Benchmark for Ho3Co11B4 (P6/mmm)

### Lattice constant c
| source | value | notes |
|---|---|---|
| expt. | 9.84 Å | Ce3Co11B4 type, 298 K |
| expt. | 9.846 Å | Ce3Co11B4 type, 298 K |
| PBE | 9.726 Å | calculated |

### Lattice constant a
| source | value | notes |
|---|---|---|
| expt. | 5.03 Å | Ce3Co11B4 type, 298 K |
| PBE | 5.011 Å | calculated |